Calculated properties

Compound; Symmetry; System; Functional; Remark; Result
Fr2Zn2Te3; C2/m; (010) surface, 11.2 Å film; r²SCAN; doubtful: the cell's symmetry or starting geometry may have kept it from a lower structure; surface energy 0.15 J/m^2
Cd3ZnSe2Te2; Pm; V_Cd⁰ (site 3 of 3), 32-site supercell, all Δμ = 0 relative to the elemental phases; PBEsol; -; formation energy 2.47 eV
Si7C4Ge3; P1; neutral C vacancy (site 2 of 4), 28-atom cell, from the pure elements; PBEsol; -; formation energy 0.96 eV
YPtZnAl2; I4mm; Al_Pt⁰, 25-site supercell, all Δμ = 0 relative to the elemental phases; PET-OMat-S (machine-learned potential); -; formation energy 1.99 eV
VCr2AlB4; Pmmm; -; r2SCAN+SOC; -; mean density of states in a window of roughly ±0.4 eV centred on EF 0.362 states/eV per atom
Fe3Ge; Pm-3m; Re substituting for Ge, 1 in 8; BEEF-vdW; doubtful: it includes the strain energy of another functional's geometry; substitution energy E_sub 1.32 eV
K5H4F; Immm; -; PBEsol; -; electron band mass 0.64 m_e
WPt6Ni; P4/mmm; neutral H interstitial, 32-atom cell; PBEsol+DMFT; -; "max. long-lived d moment (PM state) 0.760 μB; highest instantaneous on-site magnetic moment of the d electrons 1.038 μB"
(110)-oriented ZrCu2Zn surface; Fm-3m; film 8.7 angstroms in thickness; HSE12s; doubtful: it includes the strain energy of another functional's geometry; surface energy 1.78 J/m^2
IrIn2O6; P42/mnm; (001) surface, 19.7 Å film; r2SCAN+D3(BJ); doubtful: it includes the strain energy of another functional's geometry; surface energy 1.85 J/m^2
(110)-oriented fcc elemental ruthenium surface; -; film 4.0 angstroms in thickness; PBEsol; -; mean density of states in a window of roughly ±0.2 eV centred on EF 1.528 states/eV per atom
BaGeP2; I-42d; -; HSE06; -; heat of formation -0.66 eV atom⁻¹
Hf5S3Se5Te2; P3m1; -; r2SCAN+D3(BJ); -; "a 3.750 angstrom; length of lattice vector c 31.23 angstrom"
WMoGe4; P4/mmm; (110) surface, 7.0 Å film; PET-OMAD-S (machine-learned potential); -; surface energy 1.68 J/m^2
TiSnPt2Se8; P3m1; -; r2SCAN+D3(BJ); -; "a 3.712 angstrom; length of lattice vector c 22.79 angstrom"
Ir2Co3Ag; P3m1; (11-20) surface, 5.3 Å film; HSE06; doubtful: it includes the strain energy of another functional's geometry; surface energy 2.08 J/m^2
1T-PtSe2; P-3m1; Mg substituting for Pt, 1 in 9; GFN1-xTB (tight binding); -; mean density of states in a window of roughly ±0.4 eV centred on EF 0.286 states/eV per atom
CaNiF6; R-3; O_F, 1/24 substitution; r2SCAN+rVV10; -; substitution energy E_sub 3.02 eV
(110)-oriented Ti2NbCN2 surface; I4/mmm; film 8.6 angstroms in thickness; LDA; -; theoretical band-gap energy 0.00 eV
Pb2TiNbO6; P4/mmm; Ru_Ti, 1/4 substitution; PET-OMat-S (machine-learned potential); -; substitution energy E_sub 5.30 eV
K2FeC4O4; Fddd; Rh_Fe, 1/4 substitution; HSE06; doubtful: it includes the strain energy of another functional's geometry; substitution energy E_sub 1.56 eV
CoAg3Al3; R3m; V_Ag⁰ (site 1 of 3), 28 atoms/cell; r²SCAN; -; "mean density of states in a window of roughly ±0.4 eV centred on EF 0.372 states/eV per atom; spin polarization P close to the Fermi level -15.43 %; net spin magnetic moment per cell 6.78 μB; max. atomic spin moment ms 1.805 μB"
V8Mo3; C2/m; -; rMS-RPBEl; doubtful: it includes the strain energy of another functional's geometry; heat of formation -0.09 eV atom⁻¹
OsOF3; Cmcm; two-dimensional crystal, 2 monolayers; r2SCAN+D3(BJ); doubtful; mean density of states in a window of roughly ±0.2 eV centred on EF 0.143 states/eV per atom